Simulation summary

Cr-Ir-Al compound CrIrAl2 in Fm-3m, (110) surface plane, 8.5 Å slab / DFT (LDA) / DOS within ~0.2 eV of EF 0.445 states/eV per atom / spin polarisation in the vicinity of the Fermi level 10.65 % / maximum site-projected spin moment 3.105 Bohr magnetons
Mg-Hf-Ga compound Mg2HfGa5 in I4/mmm, (100) surface plane, 10.0 Å slab / r²SCAN+SOC (remark: doubtful: it includes the strain energy of another functional's geometry) / γ_surf 0.97 J m-2
B7P4AsSb2 in Cm, neutral P vacancy defect (Vac_P) (site 2 of 4), supercell size: 28 atoms, reference: pure elements / DFT-PBEsol (remark: doubtful: the cell, or its vacuum, may be too small for this result) / formation energy 5.82 eV
Ta3WMo2 in P4/mmm, (101) surface, 12.1 Å film / DFT-PBEsol / vacuum work function 3.94 eV
strontium trisulfide in Aea2 / MS1 / ΔHf -1.14 eV atom⁻¹
Mg-Pt-Pd compound Mg3PtPd2 in P4/mmm, (110) surface plane, 12.7 Å slab / hybrid DFT (HSE06) / computed bandgap 0.00 eV
MgIn2HfO6 (magnesium indium hafnium oxide) in R3 / DD-PBE0+SOC / computed largest energy gap near the Fermi level 4.859 eV / computed energy separation between the highest filled and lowest empty states 4.859 eV
hexagonal sodium phosphide(10-10) in P6_3/mmc, 4.3 Å slab / DFT (LDA) / electron affinity (EA) 2.41 eV
Hf2GeSiO8 in Cmmm, neutral H interstitial (H_i), supercell size: 24 atoms / DFT (r2SCAN) / largest host-atom relaxation distance 0.293 Å
BaI4 (barium iodide) in P-1, (010) surface plane, 15.7 Å slab / hybrid DFT (HSE06) / ionization energy 6.47 eV
Sc6RuGe2 (scandium ruthenium germanide) in P-62m, (10-10) surface plane, 18.7 Å slab / PET-MAD-S 1.6 (machine-learned potential) / γ_surf 1.26 J m-2
Ni-Au-Sn compound Ni2AuSn4 in R-3m, Zn at the Au position (Zn_Au), 1 out of 4 / DFT (r2SCAN) / cell length a 4.248 Å / unit-cell parameter c 26.39 Å / average of the 8 shortest interatomic distances from the doping site 2.790 Å / lattice volume change on a per-atom basis -0.257 %